compound & symmetry & case & method & result \\
\hline
tetragonal TiVMn$_{4}$Al$_{2}$ & P4/mmm & - & DFT (r2SCAN) & largest site-resolved magnetic moment 3.12 μ_B; magnetization 0.87 T; spin polarization ratio at the Fermi energy (absolute value) 2 % \\
rhombohedral Fe$_{6}$Zn & R-3 & - & DFT (r2SCAN) & density 7.99 g/cm3; E$_{compound}$ − E$_{competing}$ phases 14 meV atom⁻¹; E$_{coh}$ per atom 4.20 eV atom⁻¹; DOS(E$_{F}$) 0.67 per eV per atom \\
LiMgTi3VN6 & C2 & - & DFT (r2SCAN) & density 4.61 g/cm3; E$_{compound}$ − E$_{competing}$ phases 25 meV atom⁻¹; E$_{coh}$ per atom 5.76 eV atom⁻¹; DOS(E$_{F}$) 0.18 per eV per atom \\
orthorhombic Zn$_{2}$MoSiN$_{4}$ & Pca2$_{1}$ & - & DFT (r2SCAN) & magnetic moment per atom 0.0 μB/atom \\
rhombohedral Re$_{3}$B & R-3c & (01-12)-oriented surface & DFT (r2SCAN) & work function 4.6 eV \\
monoclinic HgGa$_{2}$S$_{2}$ & C2/m & - & r2SCAN+rVV10 & calculated minimum direct band gap 1.55 eV \\
rhombohedral MgGe(BO$_{3}$)$_{2}$ & R-3 & - & hybrid DFT (HSE06) & calculated minimum direct band gap 6.75 eV \\
orthorhombic CaBe$_{3}$O$_{4}$ & Pca2$_{1}$ & - & DFT (r2SCAN) & density 3.12 g/cm3; E$_{compound}$ − E$_{competing}$ phases 90 meV atom⁻¹; E$_{coh}$ per atom 6.05 eV atom⁻¹ \\